Computed values

compound  space group  system  method  remark  result
BaNiSTe  Pmm2  -  DFT-PBEsol  -  cell volume per atom 24.8 Å3/atom
Sr$_{2}$AlBiO$_{6}$  Fm$\bar{3}$m  -  DFT-r2SCAN  doubtful  computed band-gap energy 0.81 eV
Ni$_{2}$AgCu  Fm$\bar{3}$m  -  PET-OMat-S (machine-learned potential)  -  heat of formation 0.24 eV atom⁻¹
2H-CuGaO2  P63/mmc  -  DFT-PBE  doubtful  direction-averaged hole mass m$_{h}$ (harmonic mean) 3.594 m_e
HfZr$_{2}$TiN$_{4}$  Pmm2  -1% equibiaxial strain in (001)  DFT-PBEsol  -  electronic density of states near the Fermi level (within about 0.2 eV) 0.261 states/eV per atom; ΔE vs. the undeformed cell 4.329 meV atom⁻¹; ⟨σ$_{∥}$⟩ (tension positive) -6.195 GPa
HfZrS$_{2}$Se$_{2}$  -  isolated sheet, under an in-plane biaxial strain of -1%  DFT-PBE  -  electron affinity 5.29 eV
PbCdTe$_{2}$  R$\bar{3}$m  [0001] axis strained uniaxially by -2.4%  DFT (LDA)  -  cell volume per atom 28.9 Å3/atom
yttrium niobate (YNbO$_{4}$)  P$\bar{4}$m2  -  revPBE  -  direction-averaged hole mass m$_{h}$ (harmonic mean) 1.344 m_e
SnGe2SiO8  Immm  -  DFT-PBEsol  -  maximum distance from Si to its first-shell neighbors 1.960 Å
FePtPdNi  Pmmm  -  optB86b-vdW  -  computed band-gap energy 0.00 eV
Mo4Se5Te3  Pm  -1% biaxial strain in the (001) plane  PBE+D3(BJ)  doubtful  ⟨ε$_{∞}$⟩ 15.81; long-wavelength index of refraction (isotropic average) 3.977
CoSb$_{6}$Te$_{2}$  P$\bar{6}$2m  -  rVV10  -  DOS at the Fermi level 0.626 states/eV per atom